{"compound": "CaCuO2", "space_group": "P4/mmm", "method": "SCAN", "density of states within about 0.2 eV of the Fermi level [states/eV per atom]": 0.172, "mean Fermi velocity [10⁵ m/s]": 6.839}